a single Pd adatom on Si(100)-(2×1), with one H on each dimer atom, including any reaction with the surface by DFT-PBEsol (remark: the same calculation in r2SCAN+rVV10 missed its lab check; an atom lies within the surface; it reacts with the surface, and a lower structure may well be missing) → binding energy relative to the free atom (positive = bound) 4.35 eV